Calculations on CdLi2STe [P3m1, trigonal] (+4.5% biaxial strain in (0001), no Poisson relaxation) with WC yield a computed smallest direct gap of 1.445 eV.

With DFT (PBEsol), we obtain for Ca2KCsP2 [P4mm, tetragonal] a computed smallest direct gap of 1.607 eV.

Calculations on ordered Ga0.2Al0.8As [I-4m2, tetragonal] with r²SCAN+rVV10 yield a computed smallest direct gap of 1.770 eV.

Calculations on SrLi2Na2P2 [R-3m, rhombohedral] with hybrid DFT (HSE06) yield a computed smallest direct gap of 1.936 eV.

Calculations on Mo2W2S2Te5Se [Cm, monoclinic] with HSE06+D3 yield a computed smallest direct gap of 1.552 eV.

Calculations on HfCs2F4Br2 [C2/m, monoclinic] with DFT (PBEsol) yield a computed smallest direct gap of 5.019 eV.

With mTASK, we obtain for Al6In2AsPSb6 [Cm, monoclinic] ((001) plane strained biaxially by -4.5%) a computed smallest direct gap of 0.636 eV.

With hybrid DFT (HSE06), we obtain for CsRb2TcO4 [I-4] a computed smallest direct gap of 2.603 eV.

With hybrid DFT (HSE06), we obtain for Ca4TiN4 [P-1] (-3% uniaxial strain along [001]) a computed smallest direct gap of 2.684 eV.

Calculations on TlBiF6 [R-3, rhombohedral] with revTPSS yield a computed smallest direct gap of 3.221 eV.

Calculations on GaAlAu2SSe3 [P1, triclinic] (at the lattice parameters of Ag2AlGaSSe3) with evGW0@r²SCAN yield a computed smallest direct gap of 2.834 eV.

Calculations on Al3BP4 [R3m, rhombohedral] with DFT (r2SCAN) yield a computed smallest direct gap of 1.458 eV.